{"formula": "Zr2NbSiO8", "sg": "I-4", "xc": "SevenNet-0 (machine-learned potential)", "ΔEf [eV/atom]": -2.94}
{"formula": "Pt2La3", "sg": "R-3", "xc": "DFT (PBEsol)", "ΔEf [eV/atom]": -0.92}